Calculated properties

With HSE06 hybrid DFT, we obtain for the C_N-Ga_Al complex in AlN (aluminum nitride) (ground-state configuration in each charge state) (remark: not checked against measurements) a relaxation volume ΔV_rel of the +1 charge state, Fermi energy at the valence band edge of 6.3 Å³, a relaxation volume in charge state +1 with the Fermi level at the conduction band minimum of 13.3 Å³, a slope of defect formation energy vs. (001) biaxial tensile strain, charge state +1, Fermi level at VBM of -51 meV/%, a rate of change of the formation energy with uniaxial-stress tensile strain along [100], q = +1, Fermi energy at the valence band edge, lowest value over orientations of -54 meV/% and an upper limit over orientations of the formation energy vs. tensile strain slope, uniaxial stress along [100], charge +1, Fermi energy at the valence band edge of 3 meV/%.
With HSE06 hybrid DFT, we obtain for As on Ga's site next to B on Ga's site in zinc-blende GaAs (space group F-43m) (in its lowest form at each charge) a relaxation volume ΔV_rel of the +2 charge state, Fermi energy at the valence band edge of -15.7 Å³, a relaxation volume in charge state +2 with the Fermi level at the conduction band minimum of 21.8 Å³, a min. slope of formation energy vs. (001) biaxial tensile strain across orientational variants of the defect, q = +2, E_F = VBM of 78 meV/%, an upper bound over defect orientations of the formation energy change per unit tensile biaxial strain in the (001) plane, charge +2, Fermi level at VBM of 87 meV/%, a rate of change of the formation energy with uniaxial-stress tensile strain along [110], q = +2, Fermi energy at the valence band edge, lowest value over orientations of 37 meV/% and an upper limit over orientations of the formation energy vs. tensile strain slope, uniaxial stress along [110], charge +2, Fermi energy at the valence band edge of 43 meV/%.
With r2SCAN meta-GGA, we obtain for the point defect Fe_i in monoclinic ZrO2 (in the energetically most favorable arrangement on its migration route) (remark: not checked against measurements) a relaxation volume ΔV_rel of the 0 charge state of 7.5 Å³.
With r2SCAN meta-GGA, we obtain for the point defect Cl_i in IrSi (iridium silicide) (space group Pnma) (lowest-energy site, Cl coordinated by 1 Si and 3 Ir, host Si pushed off lattice sites) (remark: rough, from a coarse k-mesh) a defect relaxation volume of 22.5 Å³.
Calculations on La on Zr's site next to Y on Hf's site in HfZrO4 (space group Pc) (an ordered alloy, in its lowest form at each charge) with HSE06 hybrid DFT (remark: the pair may not be bound; not checked against measurements) yield a relaxation volume ΔV_rel of the -2 charge state, Fermi energy at the valence band edge of 21.7 Å³, a relaxation volume in charge state -2 with the Fermi level at the conduction band minimum of 18.2 Å³, a slope of defect formation energy vs. (001) biaxial tensile strain, charge state -2, Fermi level at VBM of -382 meV/% and a dE_f/dε (uniaxial stress ∥ [100], tensile ε > 0, q = -2, E_F = E_VBM) of -62 meV/%.
With r2SCAN meta-GGA, we obtain for the Au_Si-F_i complex in Si (ground-state configuration in each charge state) a relaxation volume ΔV_rel of the -1 charge state, Fermi energy at the valence band edge of 15.6 Å³, a relaxation volume in charge state -1 with the Fermi level at the conduction band minimum of 18.4 Å³, a min. slope of formation energy vs. (001) biaxial tensile strain across orientational variants of the defect, q = -1, E_F = VBM of -123 meV/%, an upper bound over defect orientations of the formation energy change per unit tensile biaxial strain in the (001) plane, charge -1, Fermi level at VBM of -118 meV/%, a rate of change of the formation energy with uniaxial-stress tensile strain along [110], q = -1, Fermi energy at the valence band edge, lowest value over orientations of -122 meV/% and an upper limit over orientations of the formation energy vs. tensile strain slope, uniaxial stress along [110], charge -1, Fermi energy at the valence band edge of 11 meV/%.
Calculations on the Zn_Cu-Zn_Cu complex in Cu2O (copper oxide) (space group Pn-3m) (ground-state configuration in each charge state) with r2SCAN meta-GGA (remark: not checked against measurements) yield a relaxation volume ΔV_rel of the 0 charge state of 2.7 Å³, a minimum dE_f/dε over defect orientations for biaxial tensile strain in the (001) plane, charge state 0 of -36 meV/%, a maximum dE_f/dε over defect orientations for biaxial tensile strain in the (001) plane, charge state 0 of 10 meV/%, a dE_f/dε for uniaxial stress ∥ [110] (ε > 0 in tension, q = 0, min. over orientations) of -29 meV/% and a rate of change of the formation energy with uniaxial-stress tensile strain along [110], q = 0, highest value over orientations of 15 meV/%.
With r2SCAN meta-GGA, we obtain for Cl bound to the C vacancy in WC (tungsten carbide) (space group P-6m2) (Cl coordinated by 6 W and 8 C) (remark: rough, from a coarse k-mesh) a defect relaxation volume of 7.5 Å³.